## AgCrSnSe4 (Imma)
r2SCAN results
tin 5p occupation number per atom: 2.0
selenium 4p occupation number per atom: 4.6
DOS-weighted average of E − E_VBM over occupied Se 4p states: -2.74 eV